Computed values

At the r2SCAN meta-GGA level, Cs2TlScF6 [I4/m] (gap: HSE06, wavelength: 589, thickness: 500) shows a computed EP at the smallest direct gap of 1.44 eV. At the r2SCAN+U level, Ba2Ni3F12 [P-1] (gap: HSE06, wavelength: 589, thickness: 500) shows a computed EP at the smallest direct gap of 0.00 eV. According to r2SCAN+rVV10, PbSn3O8 [Pmn21] (gap: HSE06, wavelength: 450, thickness: 500) has a computed EP at the smallest direct gap of 0.00 eV. According to r2SCAN+D4, LiH2PO4·H2O [P1] (gap: HSE06, wavelength: 589, thickness: 500) has a computed EP at the smallest direct gap of 0.06 eV. At the r2SCAN+D4 level, SbBr4Cl [P-1] (gap: HSE06, wavelength: 589, thickness: 500) shows a computed EP at the smallest direct gap of 0.35 eV. According to r2SCAN+D4, LiLaP2Se6 [R3] (gap: HSE06, wavelength: 589, thickness: 500) has a computed EP at the smallest direct gap of 0.06 eV. According to r2SCAN meta-GGA, Rb3InV2O8 [P-3m1] (gap: HSE06, wavelength: 589, thickness: 500) has a computed EP at the smallest direct gap of 0.00 eV. At the r2SCAN+rVV10 level, rubidium germyl [Pnma] (gap: HSE06, wavelength: 589, thickness: 500) shows a computed EP at the smallest direct gap of 0.00 eV.